formula  symmetry  system  method  remark  result  expt.
Mg₂SiO₄ (magnesium orthosilicate)  P-3m1, trigonal  Cu-for-Mg substitution (site 2 of 2), 1 in every 12 substituted  DFT-PBEsol  -  net magnetic moment of the simulation cell (spin only) 1 μ_B; maximum atom-resolved spin moment 0.605 μ_B  -
ScZn₂Ga₂  I4/mmm, tetragonal  Tl-for-Ga substitution, 1 in every 10 substituted  PET-OMAD-S (machine-learned potential)  -  substitution energy E_sub 1.25 eV  -
AgZnPS₄  I-4, tetragonal  -  DFT-PBEsol  -  theoretical density 3.691 g/cc; mean nearest-neighbour distance 2.158 Å; lattice parameter along the a axis 5.672 Å; unit-cell parameter c 9.298 Å; average S nearest-neighbor distance 2.059 Å  AgZnPS4 (orthorhombic, Pna21): density 3.829 g/cm³ (calculated from X-ray cell)
Ir₂Co₅  C2/m, monoclinic  -  DFT-r2SCAN  -  electronic DOS in a window of about ±0.2 eV centered on the Fermi energy 0.797 states/eV per atom; degree of spin polarisation around E_F -63.50 %; maximum atom-resolved spin moment 2.040 μ_B  -
Ga₃AlPSb₃  Amm2, orthorhombic  Ge-for-Sb substitution (next to 4 Ga), 1 in every 12 substituted  BLYP+D3  doubtful: it includes the strain energy of another functional's geometry  substitution energy E_sub 0.35 eV  -
NiAs-type titanium monosulfide  -  Fe-for-Ti substitution, 1 in every 18 substituted  DFT-HSE06  doubtful: the cells may be in different spin or electronic states, so their differences needn't come from the stated change  net magnetic moment of the simulation cell (spin only) 5.366 μ_B  -
MgCd₄Zn₃O₈  P3m1, trigonal  neutral O self-interstitial, 48-atom cell, μ_i = μ_i(pure element)  MACE-MPA-0 (machine-learned potential)  -  formation enthalpy 0.83 eV  -
Ir2Cu3Al3  P3m1  -  DFT-r2SCAN  -  lattice parameter along the a axis 4.161 Å; unit-cell parameter c 7.620 Å; theoretical density 9.533 g/cc; mean nearest-neighbour distance 2.467 Å; shortest interatomic distance 2.404 Å  -
SrAgBiSe₃  P2₁/m, monoclinic  -  DFT-PBEsol  -  conduction-band effective mass 0.24 m_0  -
SC16 gallium arsenide  Pa-3, cubic  N-for-As substitution, 1 in every 16 substituted  DFT-r2SCAN  -  substitution energy E_sub 1.15 eV  -
CsCo2Se2  I4/mmm  Te substituting for Se, 1 in 10  DFT-PBEsol  -  substitution energy E_sub 0.62 eV  -
YHSe2  P21/m  -  HSE06+D3  -  average layer spacing d_avg 8.489 Å  -
HfSn2S2Te3Se  P1  -  HSE06+D3(BJ)  doubtful: it relaxed to a cell whose proportions differ from the given one's by over 8%  ΔE_f -0.61 eV atom⁻¹  -
LaAg₂Zn(10-10)  R-3m, rhombohedral  t_film = 7.9 Å  DFT-r2SCAN  -  electronic DOS in a window of about ±0.2 eV centered on the Fermi energy 0.729 states/eV per atom  -
AlB₂N₂P  I-4m2, tetragonal  -  optB88-vdW  -  C13 125.5 GPa; C33 391.6 GPa; C44 189.4 GPa; Poisson's ratio (Voigt–Reuss–Hill average) 0.187; Vickers hardness H_V from an empirical formula 24.82 GPa  -
Ba₄Ni  Fdd2, orthorhombic  neutral H interstitial, nickel-rich, 30 atoms/cell  PET-OMat-S (machine-learned potential)  -  formation enthalpy -0.53 eV  -
Ca₂Ni₃CuSi₂(11-20)  P3m1, trigonal  t_film = 9.9 Å  DFT-PBEsol  -  work function Φ 3.96 eV  -
Mg2RuSn  P63/mmc  -  DFT-PBEsol  -  volume per atom 19.1 Å^3/atom  -
B2 IrAl  Pm-3m  Co substituting for Ir, 1 in 16  DFT-PBEsol  -  substitution energy E_sub 0.55 eV  -
L12 Fe₃Pt  -  Re-for-Fe substitution, 1 in every 24 substituted  DFT-r2SCAN  doubtful  electronic DOS in a window of about ±0.4 eV centered on the Fermi energy 0.820 states/eV per atom; degree of spin polarisation around E_F -62.53 %; net magnetic moment of the simulation cell (spin only) 67.14 μ_B; maximum atom-resolved spin moment 3.014 μ_B  -
CrAs₂ (chromium diarsenide)  Cmc2₁, orthorhombic  (110) slab, t_film = 8.8 Å  BLYP  -  magnetic moment 0.71 Bohr magnetons per atom  -
Co₆Al₅Ge(010)  Cmmm, orthorhombic  t_film = 18.0 Å  DFT-PBEsol  -  electronic DOS in a window of about ±0.2 eV centered on the Fermi energy 0.599 states/eV per atom; maximum atom-resolved spin moment 0.000 μ_B; degree of spin polarisation around E_F 3.17 %  -
CuBr₂ (copper(II) bromide)  C2/m, monoclinic  2D sheet, 1-layer-thick film  r²SCAN+rVV10  -  computed energy band gap 0.00 eV  -
Ce₂U₂B₃C₅  Pmm2, orthorhombic  -  DFT-r2SCAN  -  electronic DOS in a window of about ±0.4 eV centered on the Fermi energy 0.780 states/eV per atom  -